F-covered α-cristobalite SiO2(101), 4.9 F per nm², ligand transfer F* + HfCl4 → Cl* + HfFCl3, which hands Cl to a top Si atom (originally bonded to 3 O and 1 F), 1.63 nm² cell / transition-state theory on ωB97M-V//r2SCAN+rVV10 (remark: r2SCAN+rVV10 missed its lab check on barriers; a higher saddle may lie on the way) / log10 of the reaction rate per free site (s⁻¹) from the gas at 1 Torr and 150 °C -6.7 / log10 of the reaction rate per free site (s⁻¹) from the gas at 1 Torr and 250 °C -5.4 / log10 of the reaction rate per free site (s⁻¹) from the gas at 1 Torr and 350 °C -4.5 / base-10 logarithm of the forward rate constant in s⁻¹ at 150 °C, with the adsorbed state as the initial state 0.2 / base-10 logarithm of the forward rate constant in s⁻¹ at 250 °C, with the adsorbed state as the initial state 2.4 / base-10 logarithm of the forward rate constant in s⁻¹ at 350 °C, with the adsorbed state as the initial state 3.8